Computed values

- (10-10) hexagonal TiCoSi surface (P-62m), 15.5 Å film: DFT (PBEsol) work function φ 3.97 eV
- (11-20) trigonal Ga2NP surface (P3m1), 5.3 Å film: DFT (PBE) calculated bandgap energy 0.97 eV
- (11-20) rhombohedral ordered Hf0.5Ti0.5Si surface (R-3m), 3.8 Å film: DFT (PBE) calculated bandgap energy 0.00 eV
- orthorhombic ordered SnS1.5Te0.5 (Ima2): DFT (PBE) ΔEf -0.26 eV/atom
- beta-gallium(II) sulfide: r2SCAN+D3(BJ) calculated maximum gap around the Fermi energy 1.920 eV, calculated E_LUMO − E_HOMO 1.920 eV; vs expt.: band gap = 2.5 eV
- trigonal ordered In0.5Al0.5N (P3m1): DFT (PBEsol) calculated Eg^dir 0.938 eV; vs expt.: In0.5Al0.5N (alloy, wurtzite, P63mc): optical gap = 2.56 eV (film, sputtered on sapphire, degenerate n-type 10^20-10^21 cm-3, Burstein-Moss shifted)
- (0001) trigonal tin dioxide surface (P3121), 8.3 Å film: DFT (PBE) (remark: doubtful: it includes the strain energy of another functional's geometry) surface energy 0.59 J/m^2
- In3AlGa2N6 (P31m): PET-OMat-S (machine-learned potential) polycrystalline longitudinal sound velocity 6.335 km/s, S-wave velocity of the polycrystalline material 3.577 km/s, elastic Debye temperature θD 495.2 K